First-principles data

Q: What does PBEsol give for Ag7Cu (space group Cmmm)?
A: The lowest optical phonon at the zone centre (negative if imaginary) is 63.40 cm⁻¹.

Q: What does SevenNet-l3i5 (machine-learned potential) give for In4GeS3 (space group Pmmn) (remark: doubtful: it relaxed to a cell whose proportions differ from the given one's by over 8%)?
A: The lowest optical phonon at the zone centre (negative if imaginary) is -86.49 cm⁻¹.

Q: What does PBEsol give for VWGeSi3 (space group P4mm)?
A: The lowest optical phonon at the zone centre (negative if imaginary) is 177.3 cm⁻¹.

Task: estimate the MACE-MPA-0 (machine-learned potential) result for Ti3Zn2Ga (space group Cmmm).
Answer: lowest optical phonon at the zone centre (negative if imaginary) 126.4 cm⁻¹